atomic B on the Al(111) surface (2.0 B atoms/nm², most stable site) was studied in r²SCAN+rVV10 on rescaled rev-vdW-DF2 geometries (remark: the same calculation in rev-vdW-DF2 missed its lab check on pure metals; a whole plane shifted sideways, so it may depend on the slab's size), where its ΔE_B = E(B*) + (3/2) E(H$_2$, gas) − E(*) − E(BH$_3$, gas) equals 0.63 eV.